Computed values

IrAgGa4 in Cmmm / DFT (r2SCAN) / electrons per atom (filled shells, Ga 4p): 2.1 / band centre from the Fermi level (filled shells, Ga 4p): -3.89 eV
barium gold indium germanide Ba₂Au₃InGe₄ in P-4m2, #115 / DFT (r2SCAN) / permittivity at 633 nm (ε1): 1.2 / permittivity at 633 nm (ε2): 19
Pr2MoO6 in I41/acd / hybrid DFT (HSE06) (remark: 4f levels left out) / calculated least direct gap: 4.02 eV
Ni₆Ge₂B in P-62m, #189 / DFT (r2SCAN) / electrons per atom (filled shells, Ni 3d): 8.9 / band centre from the Fermi level (filled shells, Ni 3d): -2.01 eV / electrons per atom (filled shells, Ge 4s): 1.4 / band centre from the Fermi level (filled shells, Ge 4s): -9.91 eV / electrons per atom (filled shells, Ge 4p): 3.1 / band centre from the Fermi level (filled shells, Ge 4p): -4.65 eV
cerium nickel hydride CeNiH₄ in P2₁/m, #11 / DFT (r2SCAN) / volume: 9.3 Å³/atom
intermetallic ScAu₈Zn₄ in I4/mmm, #139 / DFT (r2SCAN) / nearest neighbours (Au–Zn): 2.66 Å / nearest neighbours (Sc–Au): 2.88 Å
intermetallic Nb₂VGa₂ in P4/mbm, #127 / DFT (r2SCAN) / interband ε2 (0.5 eV): 58 / interband ε2 (0.75 eV): 42 / interband ε2 (1 eV): 32 / interband ε2 (1.25 eV): 27 / interband ε2 (1.5 eV): 25 / interband ε2 (2 eV): 20
intermetallic Sc₆Ni₂Ga in Immm, #71 / DFT (r2SCAN) / permittivity at 633 nm (ε1): -2.7 / permittivity at 633 nm (ε2): 18